First-principles data

| formula | symmetry | case | method | EA [eV] |
|---|---|---|---|---|
| Ca5Si2O8(CO3) | P2_1/c, no. 14 | (10-1) surface plane, outermost layer 2 Ca, subsurface CaO2, from the bulk band edges | r²SCAN | -0.3 |
| CoSF | P2/m, no. 10 | (001) surface plane, outermost layer F, subsurface Co, from the bulk band edges | r²SCAN | 5.3 |
| Sr2Cu(PO4)2 | C2/m, no. 12 | (20-1) surface plane, outermost layer Sr, subsurface O, from the bulk band edges | HSE06 | 1.9 |
| Y(NO3)3 | P21/c | (100) surface, ending in O over O and N, from the bulk band edges | r²SCAN+rVV10 | 4.7 |
| Sr2MgRhO6 | I4/m, no. 87 | (110) surface plane, outermost layer O, subsurface MgRhO2, from the bulk band edges | HSE06 | 5.7 |
| BaIrSbO6 | P312, no. 149 | (10-11) surface plane, outermost layer 2 O, subsurface Sb, from the bulk band edges | r²SCAN | 5.1 |
| LiLa2ReO6 | P2_1/c, no. 14 | (001) surface plane, outermost layer La2O2, subsurface 2 O, from the bulk band edges | HSE06 | 1.5 |
| BiSbTe3 | P2_1/m, no. 11 | (10-2) surface plane, outermost layer Te, subsurface BiTe, Sb and Te, from the bulk band edges | HSE06 | 4.5 |